DFT results

ZrMo₂O₈ (zirconium molybdenum oxide) [C2/m, #12], point defect Se_{O} (site 3 of 3), 1 in 48 by HSE06 → calculated maximum gap around the Fermi energy 2.619 eV, calculated E_gap (HOMO-LUMO) 2.619 eV
O₇Si₂V₂ [Fd3̄m, #227], point defect F_{O} (next to 4 V), 1 in 28 by HSE06 (remark: doubtful: the run may have ended in a false, metastable or unconverged electronic or spin state) → calculated maximum gap around the Fermi energy 2.879 eV, calculated E_gap (HOMO-LUMO) 0.000 eV
MgMnHfSe₄ (magnesium manganese hafnium selenide) [Imma, #74], point defect Ag_{Mn}, 1 in 4 by HSE06 (remark: doubtful: the moment doesn't fit the electron count, so bands are partly filled on this k-mesh) → calculated maximum gap around the Fermi energy 0.481 eV, calculated E_gap (HOMO-LUMO) 0.000 eV, M_tot per cell 5 μB, highest spin magnetic moment among all atomic sites 4.560 μB
orthorhombic N₂SiZn [Pna2₁, #33], point defect Mo_{Si}, 1 in 8 by PBEsol (remark: doubtful) → calculated maximum gap around the Fermi energy 2.056 eV